Simulation summary

[LDA] Al3As4Ga5P4 (P-1, No. 2): density of states within about 0.4 eV of the Fermi level = 0.359 states/eV per atom
[LDA] Fe5Hf (F-43m, No. 216): density of states within about 0.4 eV of the Fermi level = 0.926 states/eV per atom, spin polarisation near the Fermi level = -24.75 %, largest spin moment on one atom = 2.797 μB
[AM05] PtIn6 (P4/mmm): density of states within about 0.4 eV of the Fermi level = 0.475 states/eV per atom
[MS-B86bl] Ta6FeAlGa (P-6): density of states within about 0.4 eV of the Fermi level = 0.621 states/eV per atom
[r2SCAN] BaNi4O8 (R-3m, No. 166), W_Ni defect (site 1 of 2), 25% W-doped (remark: doubtful: the average over energy may be far from the value at the Fermi level itself, and can even change the other way): density of states within about 0.4 eV of the Fermi level = 0.234 states/eV per atom, spin polarisation near the Fermi level = 97.43 %
[HISS] Hf3S5Te (P3m1) (remark: doubtful): density of states within about 0.4 eV of the Fermi level = 0.127 states/eV per atom
[r2SCAN] GeMgPt4Zn2 (P4/mmm, No. 123): density of states within about 0.4 eV of the Fermi level = 0.265 states/eV per atom
[MS0] Si7C4Ge3 (P1), neutral Si vacancy (site 2 of 7), 28-atom cell: density of states within about 0.4 eV of the Fermi level = 0.199 states/eV per atom
[r2SCAN+SOC] AgAl7La2 (P4mm, No. 99), Ga_Al defect (site 4 of 5), substituted fraction x = 1/28: density of states within about 0.4 eV of the Fermi level = 0.342 states/eV per atom
[PBEsol] Mg4La3Sc (P4/mmm), Li substituting for Mg (9-fold site), 6.25% Li: density of states within about 0.4 eV of the Fermi level = 1.061 states/eV per atom
[PBEsol+SOC] awaruite (FeNi3), Cd_Ni defect, substituted fraction x = 1/24: density of states within about 0.4 eV of the Fermi level = 0.934 states/eV per atom, largest spin moment on one atom = 2.832 μB, largest orbital moment on one atom, in size = 0.060 μB
[TM] LaPdGa (P-6m2), Hg substituting for Ga, 1 in 12: density of states within about 0.4 eV of the Fermi level = 0.780 states/eV per atom
[LDA] GaNiSn (F-43m, No. 216), neutral O_i defect, 24 atoms/cell: density of states within about 0.4 eV of the Fermi level = 0.423 states/eV per atom
[r2SCAN] Ce2InGe2 (P4/mbm): density of states within about 0.4 eV of the Fermi level = 0.935 states/eV per atom, spin polarisation near the Fermi level = 47.78 %, largest spin moment on one atom = 0.880 μB
[r2SCAN] CoNiP4W2 (P-3m1, No. 164), neutral Va_Ni defect, 32 atoms/cell: density of states within about 0.4 eV of the Fermi level = 0.328 states/eV per atom
[r2SCAN+SOC] Ba4Ge2O (P21/m, No. 11), Sn_Ge defect (site 1 of 2), substituted fraction x = 1/8: density of states within about 0.4 eV of the Fermi level = 0.290 states/eV per atom
[r2SCAN] Cu2Sc3Zn (P4/mmm, No. 123), Pd_Cu defect, 12.5% Pd-doped: density of states within about 0.4 eV of the Fermi level = 0.695 states/eV per atom
[r2SCAN] Ba2Ir2SiSn (P4mm, No. 99), Sb_Sn defect, substituted fraction x = 1/4: density of states within about 0.4 eV of the Fermi level = 0.559 states/eV per atom
[HSE06] GePd9Ti2 (P4/mmm, No. 123), Zn_Pd defect (site 3 of 4), substituted fraction x = 1/36: density of states within about 0.4 eV of the Fermi level = 0.304 states/eV per atom
[HSE06] HfNi2Si2 (I4/mmm, No. 139), W_Hf defect, substituted fraction x = 1/9: density of states within about 0.4 eV of the Fermi level = 0.336 states/eV per atom
[PBEsol+SOC] AgCu4U (F-43m, No. 216) (remark: not the ground state): density of states within about 0.4 eV of the Fermi level = 1.149 states/eV per atom, largest spin moment on one atom = 1.116 μB, largest orbital moment on one atom, in size = 2.476 μB
[HSE06] Al8LaMg3 (P3, No. 143), neutral Mg_Al defect (site 1 of 4), 36 atoms/cell: density of states within about 0.4 eV of the Fermi level = 0.353 states/eV per atom
[r2SCAN] CSiTaV (P-3m1, No. 164), B_C defect (next to 6 V), substituted fraction x = 1/8: density of states within about 0.4 eV of the Fermi level = 0.389 states/eV per atom
[HSE06] TaMo4 (I4/mmm), neutral O interstitial, 25-atom cell: density of states within about 0.4 eV of the Fermi level = 0.376 states/eV per atom
[r2SCAN-L] Ge5SiTa10 (F222, No. 22), neutral Va_Ge defect (10-fold site), 32 atoms/cell: density of states within about 0.4 eV of the Fermi level = 0.351 states/eV per atom
[HSE06] Al3NbTa2W6 (Immm, No. 71) (remark: doubtful: it relaxed to a cell whose proportions differ from the given one's by over 8%): density of states within about 0.4 eV of the Fermi level = 0.509 states/eV per atom, energy of mixing from TaW2Al and NbW2Al in the Fm-3m structure = -3.754 meV/atom
[PBEsol] ScTe (scandium monotelluride) (P4/nmm, No. 129): density of states within about 0.4 eV of the Fermi level = 0.675 states/eV per atom
[r2SCAN] GePt2 (I4/mmm, No. 139), Sb_Ge defect, substituted fraction x = 1/8: density of states within about 0.4 eV of the Fermi level = 0.267 states/eV per atom
[BEEF-vdW] Mg2PtPd (Cmmm), Au substituting for Pt, 25% Au: density of states within about 0.4 eV of the Fermi level = 0.289 states/eV per atom
[r2SCAN] PtCoO2 (R-3m): density of states within about 0.4 eV of the Fermi level = 0.159 states/eV per atom
[PBEsol] AgInY4 (P4/mmm, No. 123), Cu_Ag defect, substituted fraction x = 1/4: density of states within about 0.4 eV of the Fermi level = 1.182 states/eV per atom
[TM] CdMgTe2 (P4/mmm, No. 123): density of states within about 0.4 eV of the Fermi level = 0.314 states/eV per atom, energy of mixing from CdTe and MgTe in the Fm-3m structure = 8.283 meV/atom